DFT results

r2SCAN+rVV10 predicts that pseudomorphic Ni on Ir(110) (remark: this method missed its lab check on wetting; two layers have merged into one denser, buckled layer) has an energy per atom to add ML 3, referenced to strain-free bulk metal of 0.10 eV.
ωB97M-V//ωB97X-D3(BJ) gives the gas-phase reaction RhI$_3$⁻ → RhI$_2$⁻ + I (remark: not checked against measurements; unsure, as CCSD(T) disagrees; includes a large, rough spin-orbit shift; a ground state's spin is unsure) a D(0 K) of 1.61 eV.